- tetragonal ZrTa3Nb4 [P4/mmm], Zr-site Hf (Hf_Zr), on 1 of 4 sublattice sites: DFT-HSE06 density of states within about 0.4 eV of the Fermi energy 1.230 states/eV per atom
- orthorhombic YWC2 [Pnma], (110) surface plane, 4.3 Å thin film: HSE12s+SOC calculated band gap 0.0 eV